crystal  space group  method  remark  formation energy [eV/atom]
CoPd  Pm3̄m, no. 221  MACE-MPA-0 (machine-learned potential)  -  0.18
HfZrSiGeO8  Cm  r²SCAN  doubtful: it includes the strain energy of another functional's geometry  -2.93